DFT results

Within GGA-PBEsol, ordered In0.5Ga0.5As0.75Sb0.25 (space group Cm, No. 8) is found to have a shortest center-to-vertex distance in the In coordination polyhedron of 2.614 Å and a d_max from In to its first coordination shell of 2.790 Å.
In2AlAs3 (space group Pm, No. 6) was studied in r²SCAN, where its shortest center-to-vertex distance in the In coordination polyhedron equals 2.595 Å and its d_max from In to its first coordination shell equals 2.652 Å.
Cu2In2S3Se (space group C2) was studied in GGA-PBEsol, where its shortest center-to-vertex distance in the In coordination polyhedron equals 2.492 Å and its d_max from In to its first coordination shell equals 2.589 Å.
Within GGA-PBE, InGa5P6 (space group Cm, No. 8) is found to have a shortest center-to-vertex distance in the In coordination polyhedron of 2.514 Å and a d_max from In to its first coordination shell of 2.547 Å.
Within r²SCAN, ordered In0.75Al0.25N (space group Pc, No. 7) is found to have a shortest center-to-vertex distance in the In coordination polyhedron of 2.118 Å and a d_max from In to its first coordination shell of 2.228 Å.
Within GGA-PBE, ordered In0.75Al0.25As (space group Cm, No. 8) is found to have a shortest center-to-vertex distance in the In coordination polyhedron of 2.640 Å and a d_max from In to its first coordination shell of 2.701 Å.
Cd3In2SiO8 (space group Cm, No. 8) was studied in GGA-PBE, where its shortest center-to-vertex distance in the In coordination polyhedron equals 2.150 Å and its d_max from In to its first coordination shell equals 2.459 Å.
Within GGA-PBEsol, In3AlP2As2 (space group Cm) is found to have a shortest center-to-vertex distance in the In coordination polyhedron of 2.532 Å and a d_max from In to its first coordination shell of 2.657 Å.
In4Ga4SSe7 (space group Pm) was studied in r2SCAN+D3(BJ), where its shortest center-to-vertex distance in the In coordination polyhedron equals 2.605 Å and its d_max from In to its first coordination shell equals 2.617 Å.
ordered InSe0.25S0.75 (space group Pm, No. 6) was studied in GGA-PBEsol, where its shortest center-to-vertex distance in the In coordination polyhedron equals 2.510 Å and its d_max from In to its first coordination shell equals 2.779 Å.
In4NPAs2 (space group Cm, No. 8) was studied in GGA-PBE, where its shortest center-to-vertex distance in the In coordination polyhedron equals 2.198 Å and its d_max from In to its first coordination shell equals 2.747 Å.
Within GGA-PBEsol, In3Al3PAs5 (space group Cm, No. 8) is found to have a shortest center-to-vertex distance in the In coordination polyhedron of 2.565 Å and a d_max from In to its first coordination shell of 2.643 Å.
In4Al2P3Sb3 (space group Cm, No. 8) was studied in GGA-PBEsol, where its shortest center-to-vertex distance in the In coordination polyhedron equals 2.546 Å and its d_max from In to its first coordination shell equals 2.811 Å.
Within r2SCAN+D3(BJ), ordered InTe0.125S0.125Se0.75 (space group Cm, No. 8) is found to have a shortest center-to-vertex distance in the In coordination polyhedron of 2.551 Å and a d_max from In to its first coordination shell of 2.800 Å.
Y3Sc2InN6 (space group Cm, No. 8) was studied in GGA-PBEsol, where its shortest center-to-vertex distance in the In coordination polyhedron equals 2.320 Å and its d_max from In to its first coordination shell equals 2.487 Å.
Within GGA-PBE, ScIn2AlO6 (space group Cm, No. 8) is found to have a shortest center-to-vertex distance in the In coordination polyhedron of 2.009 Å and a d_max from In to its first coordination shell of 2.310 Å.
AlInN2 (space group Cm) was studied in r²SCAN, where its shortest center-to-vertex distance in the In coordination polyhedron equals 2.101 Å and its d_max from In to its first coordination shell equals 2.186 Å.
Within GGA-PBEsol, ordered InGa0.5Al0.5S3 (space group Cm, No. 8) is found to have a shortest center-to-vertex distance in the In coordination polyhedron of 2.485 Å and a d_max from In to its first coordination shell of 2.957 Å.
ordered CuIn0.5Ga0.5O2 (space group P2/m, No. 10) was studied in DFT-LDA, where its shortest center-to-vertex distance in the In coordination polyhedron equals 2.133 Å and its d_max from In to its first coordination shell equals 2.164 Å.
In4S5Se (space group C2) was studied in DFT-LDA, where its shortest center-to-vertex distance in the In coordination polyhedron equals 2.522 Å and its d_max from In to its first coordination shell equals 2.742 Å.
InGa3PAs3 (space group Pm) was studied in GGA-PBEsol, where its shortest center-to-vertex distance in the In coordination polyhedron equals 2.524 Å and its d_max from In to its first coordination shell equals 2.584 Å.
Within GGA-PBEsol, ordered Al2.5In0.5N2As (space group Cm, No. 8) is found to have a shortest center-to-vertex distance in the In coordination polyhedron of 2.133 Å and a d_max from In to its first coordination shell of 2.172 Å.
Within r²SCAN, ordered In0.6Al0.4As (space group Cm, No. 8) is found to have a shortest center-to-vertex distance in the In coordination polyhedron of 2.616 Å and a d_max from In to its first coordination shell of 2.655 Å.
Within GGA-PBEsol, ordered In0.75Ga0.25P0.25As0.75 (space group Pm, No. 6) is found to have a shortest center-to-vertex distance in the In coordination polyhedron of 2.532 Å and a d_max from In to its first coordination shell of 2.642 Å.